Calculated properties

When MgK2S2 in Ibam (temperature: 300) is calculated with HSE06, the c-axis lattice thermal conductivity at 300 K from the Boltzmann transport equation with HSE06 is 1.94 W m-1 K-1.